DFT results

When cubic SrLaFe₂O₆ (Fm3̄m) is calculated with r2SCAN+rVV10 (remark: doubtful: the cell and its end members may not have kept one structure), the ΔE_mix vs. Pm3̄m SrFeO₃ and Pm3̄m LaFeO₃ is -45.10 meV atom⁻¹.

When trigonal Cu₂ZrP₂ (P3̄m1) is calculated with PET-OMAD-S (machine-learned potential), the atomic volume is 15.0 A^3/atom.

When L11 PtCu (R3̄m) ((112̄0) in-plane biaxial strain of +4.5%) is calculated with hybrid DFT (HSE06), the DOS near EF (about ±0.2 eV) is 0.323 states/eV per atom, the mean carrier speed at the Fermi energy is 10.28 10⁵ m/s, the E_strain is 60.10 meV atom⁻¹ and the mean biaxial stress (tension positive) is 14.44 GPa.

We ran MACE-MPA-0 (machine-learned potential) on rhombohedral Nb₂Mn₃Si (R3̄m) and found that its C44 is 64.57 GPa, its νH is 0.324, its polycrystalline longitudinal sound velocity is 6.031 km s⁻¹, its polycrystalline shear wave velocity is 3.076 km s⁻¹ and its Debye temperature from elastic constants is 431.2 K.